With revPBE+D3(BJ), we obtain for the neutral Va_N defect (site 5 of 6) in GaIn₅N₆ (space group P3m1) (36-site supercell) a calculated widest gap near the Fermi level of 0.270 eV and a calculated gap between filled and empty levels of 0.000 eV.
Calculations on 2H-WSe2 (space group P63/mmc) (under -0.5% of biaxial strain in the (0001) plane) with HSE06 yield a calculated widest gap near the Fermi level of 1.382 eV and a calculated gap between filled and empty levels of 1.382 eV. In the lab, unstrained WSe2 (P63/mmc) shows a band gap of 1.2 eV (indirect).